First-principles data

- ordered PbS₀.₅Se₀.₂₅Te₀.₂₅ (Pm): rev-vdW-DF2 average nearest-neighbor distance at the 3-coordinate Pb site 2.988 angstrom
- SnPbSeTe (Pm): r²SCAN+rVV10 average nearest-neighbor distance at the 3-coordinate Pb site 3.075 angstrom
- SnPb₇S₂Se₆ (Pm): rev-vdW-DF2 average nearest-neighbor distance at the 3-coordinate Pb site 3.032 angstrom